Simulation summary

At the harmonic transition-state theory on r²SCAN+rVV10//rev-vdW-DF2 level, the reaction Ru(chd)* + O* → Ru(cyclo[CH2CHCHCHCHCH])* + OH* on Ru(10-15) (chd: 1,3-cyclohexadiene) (remark: the same calculation in rev-vdW-DF2 missed its lab check on barriers; the barrier may be far too high, as the path may not begin at the reactant's lowest pose) shows a common logarithm of the rate constant of the forward reaction in s⁻¹ per site, at 200 °C and unit coverages of -1.2, a common logarithm of the rate constant of the forward reaction in s⁻¹ per site, at 300 °C and unit coverages of 1.3, a common logarithm of the rate constant of the forward reaction in s⁻¹ per site, at 400 °C and unit coverages of 3.0 and a lg(k_rev/s⁻¹) at 300 °C, site-normalised, unit coverages of 0.8.

At the harmonic transition-state theory on r²SCAN+rVV10//rev-vdW-DF2 level, the reaction MoOI* → MoO* + I* on Mo(111) (remark: the same calculation in rev-vdW-DF2 missed its lab check on barriers) shows a log10 of the rate constant of the forward reaction in s⁻¹ at 200 °C of 6.0, a log10 of the rate constant of the forward reaction in s⁻¹ at 300 °C of 7.1, a log10 of the rate constant of the forward reaction in s⁻¹ at 400 °C of 7.9 and a lg(k_rev/s⁻¹) at 300 °C, site-normalised, unit coverages of 6.5.

According to harmonic transition-state theory on optB88-vdW//rev-vdW-DF2, CH3CH(CH3)NCH(a) → CH3CH(CH2)NCH(a) + H(a) on CoAl(110)-Al/Co (remark: the same calculation in rev-vdW-DF2 missed its lab check on barriers) has a log10 of the rate constant of the forward reaction in s⁻¹ at 200 °C of 3.1, a log10 of the rate constant of the forward reaction in s⁻¹ at 300 °C of 4.7, a log10 of the rate constant of the forward reaction in s⁻¹ at 400 °C of 5.9 and a lg(k_rev/s⁻¹) at 300 °C, site-normalised, unit coverages of 4.0.

According to harmonic transition-state theory on r²SCAN+rVV10//rev-vdW-DF2, *Rh(CH2CHCH2)2 + *O → *Rh(CH2CHCH2)(CH2CHCH) + *OH on Rh(111) (remark: the same calculation in rev-vdW-DF2 missed its lab check on barriers; the slab's lower magnetic state isn't used) has a common logarithm of the rate constant of the forward reaction in s⁻¹ per site, at 200 °C and unit coverages of -2.3, a common logarithm of the rate constant of the forward reaction in s⁻¹ per site, at 300 °C and unit coverages of 0.4, a common logarithm of the rate constant of the forward reaction in s⁻¹ per site, at 400 °C and unit coverages of 2.3 and a lg(k_rev/s⁻¹) at 300 °C, site-normalised, unit coverages of -2.6.

At the harmonic transition-state theory on r²SCAN+rVV10//rev-vdW-DF2 level, the reaction CH2* + O* → CH* + OH* on Pt(111) (remark: the same calculation in rev-vdW-DF2 missed its lab check on barriers) shows a common logarithm of the rate constant of the forward reaction in s⁻¹ per site, at 200 °C and unit coverages of -1.3, a common logarithm of the rate constant of the forward reaction in s⁻¹ per site, at 300 °C and unit coverages of 1.2, a common logarithm of the rate constant of the forward reaction in s⁻¹ per site, at 400 °C and unit coverages of 3.0 and a lg(k_rev/s⁻¹) at 300 °C, site-normalised, unit coverages of -4.3.

At the harmonic transition-state theory on RPBE//rev-vdW-DF2 level, the dissociation of adsorbed WO2F into adsorbed WO2 and F on W(110) shows a log10 of the rate constant of the forward reaction in s⁻¹ at 200 °C of -2.0, a log10 of the rate constant of the forward reaction in s⁻¹ at 300 °C of 0.5, a log10 of the rate constant of the forward reaction in s⁻¹ at 400 °C of 2.3 and a lg(k_rev/s⁻¹) at 300 °C, site-normalised, unit coverages of 2.1.

At the harmonic transition-state theory on RPBE//rev-vdW-DF2 level, the dissociation of adsorbed CFO into adsorbed CF and O on Co(0001) shows a log10 of the rate constant of the forward reaction in s⁻¹ at 200 °C of 0.4, a log10 of the rate constant of the forward reaction in s⁻¹ at 300 °C of 2.5, a log10 of the rate constant of the forward reaction in s⁻¹ at 400 °C of 4.0 and a lg(k_rev/s⁻¹) at 300 °C, site-normalised, unit coverages of 0.3.

At the harmonic transition-state theory on optB88-vdW//rev-vdW-DF2 level, the reaction Ti(CH3CH(CH3)OH)(CH3CH(CH3)O)(NH2)* → Ti(CH3CH(CH3)O)(NH2)* + CH3CH(CH3)OH* on N/Ti-terminated TiN(100) (remark: the same calculation in rev-vdW-DF2 missed its lab check on barriers) shows a log10 of the rate constant of the forward reaction in s⁻¹ at 200 °C of 9.9, a log10 of the rate constant of the forward reaction in s⁻¹ at 300 °C of 10.4, a log10 of the rate constant of the forward reaction in s⁻¹ at 400 °C of 10.8 and a lg(k_rev/s⁻¹) at 300 °C, site-normalised, unit coverages of 10.6.

At the harmonic transition-state theory on r²SCAN+rVV10//rev-vdW-DF2 level, I transfer from adsorbed SiFI to the Si/Ti-terminated C54-TiSi2(131) surface (unit cell with a < b < c) to give SiF* and I* (remark: the same calculation in rev-vdW-DF2 missed its lab check on barriers; no saddle was found on the path) shows a log10 of the rate constant of the forward reaction in s⁻¹ at 200 °C of 12.4, a log10 of the rate constant of the forward reaction in s⁻¹ at 300 °C of 12.6, a log10 of the rate constant of the forward reaction in s⁻¹ at 400 °C of 12.7 and a lg(k_rev/s⁻¹) at 300 °C, site-normalised, unit coverages of 10.2.

According to harmonic transition-state theory on RPBE//rev-vdW-DF2, the surface step NH2* + O* → NH* + OH* on the Al/Ir-terminated (110) face of IrAl has a common logarithm of the rate constant of the forward reaction in s⁻¹ per site, at 200 °C and unit coverages of 3.2, a common logarithm of the rate constant of the forward reaction in s⁻¹ per site, at 300 °C and unit coverages of 4.9, a common logarithm of the rate constant of the forward reaction in s⁻¹ per site, at 400 °C and unit coverages of 6.1 and a lg(k_rev/s⁻¹) at 300 °C, site-normalised, unit coverages of 6.5.

According to harmonic transition-state theory on optB88-vdW//rev-vdW-DF2, cyclo[CH(SiCl)CHCHCHCH]* → (Cp)* + SiCl* on RhSi(011) (Si termination, structure type MnP, b < a < c) (remark: the same calculation in rev-vdW-DF2 missed its lab check on barriers) has a log10 of the rate constant of the forward reaction in s⁻¹ at 200 °C of 5.5, a log10 of the rate constant of the forward reaction in s⁻¹ at 300 °C of 6.9, a log10 of the rate constant of the forward reaction in s⁻¹ at 400 °C of 7.8 and a lg(k_rev/s⁻¹) at 300 °C, site-normalised, unit coverages of 8.9.

According to harmonic transition-state theory on r²SCAN+rVV10//rev-vdW-DF2, the reaction Ti(CH3)CpCl2* → TiCpCl2* + CH3* on Al-terminated γ-TiAl(110) (remark: the same calculation in rev-vdW-DF2 missed its lab check on barriers; the barrier may be far too high, as the path may not begin at the reactant's lowest pose; DFT didn't follow the whole path; the slab's lower magnetic state isn't used) has a log10 of the rate constant of the forward reaction in s⁻¹ at 200 °C of 6.1, a log10 of the rate constant of the forward reaction in s⁻¹ at 300 °C of 7.3 and a log10 of the rate constant of the forward reaction in s⁻¹ at 400 °C of 8.1.

According to harmonic transition-state theory on r²SCAN+rVV10//rev-vdW-DF2, the reaction SiCH3* → CH3* + Si* on Si-terminated TiSi(210) (axes b < c < a) (remark: the same calculation in rev-vdW-DF2 missed its lab check on barriers) has a log10 of the rate constant of the forward reaction in s⁻¹ at 200 °C of 3.1, a log10 of the rate constant of the forward reaction in s⁻¹ at 300 °C of 5.0, a log10 of the rate constant of the forward reaction in s⁻¹ at 400 °C of 6.3 and a lg(k_rev/s⁻¹) at 300 °C, site-normalised, unit coverages of 7.3.

At the harmonic transition-state theory on r²SCAN+rVV10//rev-vdW-DF2 level, the reaction CH3CH2CH2CH2* → CH3CH2CH2CH* + H* on Al/Rh-terminated RhAl(110) (remark: the same calculation in rev-vdW-DF2 missed its lab check on barriers) shows a log10 of the rate constant of the forward reaction in s⁻¹ at 200 °C of 6.9, a log10 of the rate constant of the forward reaction in s⁻¹ at 300 °C of 8.0, a log10 of the rate constant of the forward reaction in s⁻¹ at 400 °C of 8.7 and a lg(k_rev/s⁻¹) at 300 °C, site-normalised, unit coverages of 8.6.

At the harmonic transition-state theory on RPBE//rev-vdW-DF2 level, the reaction Mo(NH2)F5* → Mo(NH)F5* + H* on Mo/N-terminated β-Mo2N(001) shows a log10 of the rate constant of the forward reaction in s⁻¹ at 200 °C of 1.2, a log10 of the rate constant of the forward reaction in s⁻¹ at 300 °C of 3.2, a log10 of the rate constant of the forward reaction in s⁻¹ at 400 °C of 4.7 and a lg(k_rev/s⁻¹) at 300 °C, site-normalised, unit coverages of 1.9.

According to harmonic transition-state theory on rev-vdW-DF2, *AlBrI → *AlBr + *I on Al3Ti(110) (Al-terminated) (remark: this method missed its lab check on barriers) has a log10 of the rate constant of the forward reaction in s⁻¹ at 200 °C of 10.0, a log10 of the rate constant of the forward reaction in s⁻¹ at 300 °C of 10.5, a log10 of the rate constant of the forward reaction in s⁻¹ at 400 °C of 10.8 and a lg(k_rev/s⁻¹) at 300 °C, site-normalised, unit coverages of 12.7.

At the harmonic transition-state theory on RPBE//rev-vdW-DF2 level, SiHI* → SiH* + I* on the Si-terminated (10-11) surface of hexagonal MoSi2 (remark: the surface itself rearranges) shows a log10 of the rate constant of the forward reaction in s⁻¹ at 200 °C of 9.8, a log10 of the rate constant of the forward reaction in s⁻¹ at 300 °C of 10.3, a log10 of the rate constant of the forward reaction in s⁻¹ at 400 °C of 10.6 and a lg(k_rev/s⁻¹) at 300 °C, site-normalised, unit coverages of 5.3.

According to harmonic transition-state theory on optB88-vdW//rev-vdW-DF2, the reaction Al(Me-amd)(CH3)2* → Al(CH3)2* + Me-amd* on Ni(111) (Me-amd: N,N'-dimethylacetamidinate) (remark: the same calculation in rev-vdW-DF2 missed its lab check on barriers) has a log10 of the rate constant of the forward reaction in s⁻¹ at 200 °C of 9.1, a log10 of the rate constant of the forward reaction in s⁻¹ at 300 °C of 9.8, a log10 of the rate constant of the forward reaction in s⁻¹ at 400 °C of 10.3, a lg(k_rev/s⁻¹) at 300 °C, site-normalised, unit coverages of 11.2 and a log10 of the reaction probability per gas-surface collision at 300 °C of 0.0.

At the harmonic transition-state theory on optB88-vdW//rev-vdW-DF2 level, the reaction Ta(N(CH3)2)2* → Ta(CH3NCH2)(N(CH3)2)* + H* on N-terminated ε-TaN(10-11) (remark: the same calculation in rev-vdW-DF2 missed its lab check on barriers; the barrier may be too low, as DFT didn't follow the whole path) shows a log10 of the rate constant of the forward reaction in s⁻¹ at 200 °C of 8.5, a log10 of the rate constant of the forward reaction in s⁻¹ at 300 °C of 9.1, a log10 of the rate constant of the forward reaction in s⁻¹ at 400 °C of 9.5 and a lg(k_rev/s⁻¹) at 300 °C, site-normalised, unit coverages of 0.6.

At the harmonic transition-state theory on rev-vdW-DF2 level, Hf(NH)Cl4(a) → Hf(NH)Cl3(a) + Cl(a) on HfN(100)-Hf/N (remark: this method missed its lab check on barriers; the program warned about an electronic state; the barrier may be too low, as DFT didn't follow the whole path) shows a log10 of the rate constant of the forward reaction in s⁻¹ at 200 °C of 7.0, a log10 of the rate constant of the forward reaction in s⁻¹ at 300 °C of 8.0, a log10 of the rate constant of the forward reaction in s⁻¹ at 400 °C of 8.7 and a lg(k_rev/s⁻¹) at 300 °C, site-normalised, unit coverages of 3.7.

At the harmonic transition-state theory on rev-vdW-DF2 level, HCO* -> CO* + H* on δ-Ni2Si(100) with Ni termination, in the b < a < c setting (remark: this method missed its lab check on barriers) shows a log10 of the rate constant of the forward reaction in s⁻¹ at 200 °C of 5.6, a log10 of the rate constant of the forward reaction in s⁻¹ at 300 °C of 7.1, a log10 of the rate constant of the forward reaction in s⁻¹ at 400 °C of 8.1 and a lg(k_rev/s⁻¹) at 300 °C, site-normalised, unit coverages of -1.7.

According to harmonic transition-state theory on rev-vdW-DF2, CH3NH_ad → CH3N_ad + H_ad on PtSi (011) (Si-terminated, axes b < a < c) (remark: this method missed its lab check on barriers) has a log10 of the rate constant of the forward reaction in s⁻¹ at 200 °C of -4.7, a log10 of the rate constant of the forward reaction in s⁻¹ at 300 °C of -1.7 and a log10 of the rate constant of the forward reaction in s⁻¹ at 400 °C of 0.5.

According to harmonic transition-state theory on rev-vdW-DF2, the reaction SiBr3CH3* → SiBr3* + CH3* on Si-terminated TaSi2(10-12) (remark: this method missed its lab check on barriers; only an estimate, as no saddle converged; further bonds break past the saddle) has a log10 of the rate constant of the forward reaction in s⁻¹ at 200 °C of -1.2, a log10 of the rate constant of the forward reaction in s⁻¹ at 300 °C of 1.4, a log10 of the rate constant of the forward reaction in s⁻¹ at 400 °C of 3.1, a lg(k_rev/s⁻¹) at 300 °C, site-normalised, unit coverages of -4.4 and a log10 of the reaction probability per gas-surface collision at 300 °C of -11.4.

According to harmonic transition-state theory on RPBE//rev-vdW-DF2, the reaction cyclo[C(C)CCHCHCH]* → cyclo[CCCHCHCH]* + C* on Al/Ni-terminated NiAl(110) has a log10 of the rate constant of the forward reaction in s⁻¹ at 200 °C of 4.5, a log10 of the rate constant of the forward reaction in s⁻¹ at 300 °C of 6.0, a log10 of the rate constant of the forward reaction in s⁻¹ at 400 °C of 7.1 and a lg(k_rev/s⁻¹) at 300 °C, site-normalised, unit coverages of 6.3.